Simulation summary

Formula & Functional & Remark & 0 K thermochemical threshold energy [eV] \\
\hline
the gas-phase dissociative ionization e⁻ + GeCl2(OH2) → GeCl2⁺ + H2O + 2 e⁻ & ωB97M-V//ωB97X-D3(BJ) & not checked against measurements & 10.68 \\
gas-phase electron-impact dissociative ionization Y(SH) + e⁻ → Y⁺ + SH + 2e⁻ & B2GP-PLYP-D3(BJ)//ωB97X-D3(BJ) & not checked against measurements; a ground state's spin is unsure & 10.10 \\
electron-attachment-induced fragmentation of vapor-phase SeI$_{4}$ into SeI$_{3}$⁻ and neutral I & r2SCAN-D4//ωB97X-D3(BJ) & not checked against measurements & -3.05 \\
reaction GeH$_{2}$(NH$_{2}$)(g) + e⁻ → GeH(NH$_{2}$)⁺(g) + H⁻(g) + e⁻ & r2SCAN-D4//ωB97X-D3(BJ) & not checked against measurements & 9.76 \\
gas-phase dissociative ionization e⁻ + GeH(NMe2) → Ge(NMe2)⁺ + H + 2 e⁻ & PBE0-D3(BJ)//ωB97X-D3(BJ) & not checked against measurements & 9.33 \\
the gas-phase dissociative electron attachment e⁻ + AsO2F → AsO2⁻ + F & PBE0-D3(BJ)//ωB97X-D3(BJ) & not checked against measurements & 0.33 \\
gas-phase electron–CoCl$_{2}$(AsH$_{3}$) collision process yielding the CoCl(AsH$_{3}$)⁺ fragment ion, a neutral Cl atom and 2 free electrons & B2GP-PLYP-D3(BJ)//ωB97X-D3(BJ) & not checked against measurements & 11.02 \\
electron-induced ion-pair dissociation of gaseous Pt(CO)$_{2}$(PF$_{3}$) into CO⁺ and Pt(CO)(PF$_{3}$)⁻ & PBE0-D3(BJ)//ωB97X-D3(BJ) & not checked against measurements & 14.20 \\
gas-phase reaction e + BH$_{3}$(PH$_{3}$) → BH$_{2}$(PH$_{3}$) + H⁺ + 2e & PBE0-D3(BJ)//ωB97X-D3(BJ) & not checked against measurements & 17.39 \\
gas-phase ion-pair formation e⁻ + Ru(MeCp)2 → Ru(MeCp)⁺ + MeCp⁻ + e⁻ & B2GP-PLYP-D3(BJ)//ωB97X-D3(BJ) & not checked against measurements & 10.06 \\
gas-phase dissociative ionization e⁻ + SiMe2(NHtBu) → SiMe(NHtBu)⁺ + CH3 + 2 e⁻ & r2SCAN-D4//ωB97X-D3(BJ) & not checked against measurements & 9.29 \\
the gas-phase dissociative ionization e⁻ + SnHEt3 → SnHEt2 + C2H5⁺ + 2 e⁻ & ωB97M-V//ωB97X-D3(BJ) & not checked against measurements & 10.74 \\